Simulation summary

BrCa3ClS2 (#8); GGA-PBEsol; avg. NN distance at the Ca site (6 neighbors) 2.819 Å
Ga4HfSb4Zr3 (#107); HSE; density of states within about 0.4 eV of the Fermi energy 0.522 states/eV per atom